First-principles data

compound, system, theory, remark, quadrupole coupling C_Q of ⁷¹Ga [MHz]
low-density a-InGaZnO4 model with ρ = 5.53 g·cm⁻³, "Ga atom (bonded to 4 O; 3.94 Å from the defect) at interstitial H (charge -1; as H on metal; nearest metals Ga at 1.5 Å, Ga at 2.5 Å, Zn at 2.8 Å, Ga at 3.3 Å and Ga at 3.4 Å)", HSE06 on r²SCAN geometries, such values missed their lab check; a learned potential made the glass; usually not the lowest form at this charge; includes a lasting rearrangement of the glass, -20.8